Calculated properties

[HSE] HgSe2Zn [P3m1], -0.8% biaxial strain in the (10-10) plane: calculated smallest direct gap = 0.775 eV
[revTPSS] O8Si3Sn [C2/m]: calculated smallest direct gap = 3.429 eV
[GGA-PBE] SnSiO4 [I41/a]: calculated smallest direct gap = 1.783 eV
[GW (G0W0@PBE)] wurtzite aluminum antimonide [P63mc]: calculated smallest direct gap = 1.677 eV; vs observed: AlSb (F-43m): smallest direct gap = 2.15 eV
[GW (G0W0@PBE)] BiSb3Se3Te3 [R3m]: calculated smallest direct gap = 0.305 eV
[HSE06@PBE] AlAs4Ga3 [P3m1]: calculated smallest direct gap = 1.460 eV; vs observed: Ga0.75Al0.25As (alloy, F-43m): band gap = 1.81 eV (film, 300 K, direct, reflectivity)
[HSE06@PBE] AlAsInP [Pmm2]: calculated smallest direct gap = 1.818 eV
[LDA (VWN)] anatase titanium dioxide [I41/amd], -3% biaxial strain in the (001) plane: calculated smallest direct gap = 2.634 eV; vs observed: unstrained TiO2 (anatase, I41/amd): smallest direct gap = 3.5 eV